{"compound": "orthorhombic CuMnNbS4", "space_group": "Imma, #74", "method": "DFT-r2SCAN", "Drude plasma energy ħΩ_p [eV]": 2.39, "Fermi-surface rms average of v_F [×10⁵ m/s]": 3.36, "interconnect figure of merit ρλ [×10⁻¹⁶ Ω m²]": 30.3, "lowest Drude plasma frequency [eV]": 2.07, "ω_p,max [eV]": 2.73, "ρ × λ (best axis) [×10⁻¹⁶ Ω m²]": 23.6}
{"compound": "orthorhombic K2InTe2", "space_group": "Cmc21, #36", "method": "r2SCAN+rVV10", "Drude plasma energy ħΩ_p [eV]": 2.73, "Fermi-surface rms average of v_F [×10⁵ m/s]": 9.87, "interconnect figure of merit ρλ [×10⁻¹⁶ Ω m²]": 64.9, "lowest Drude plasma frequency [eV]": 0.20, "ω_p,max [eV]": 4.71, "ρ × λ (best axis) [×10⁻¹⁶ Ω m²]": 21.8}
{"compound": "tetragonal Sr2AuGe", "space_group": "P4/mmm, #123", "method": "DFT-r2SCAN", "Drude plasma energy ħΩ_p [eV]": 4.00, "Fermi-surface rms average of v_F [×10⁵ m/s]": 5.90, "interconnect figure of merit ρλ [×10⁻¹⁶ Ω m²]": 20.4, "lowest Drude plasma frequency [eV]": 3.06, "ω_p,max [eV]": 5.40, "ρ × λ (best axis) [×10⁻¹⁶ Ω m²]": 13.4}
{"compound": "cubic ZrAgAuZn", "space_group": "F-43m, #216", "method": "DFT-r2SCAN", "Drude plasma energy ħΩ_p [eV]": 3.89, "Fermi-surface rms average of v_F [×10⁵ m/s]": 5.12, "interconnect figure of merit ρλ [×10⁻¹⁶ Ω m²]": 17.9}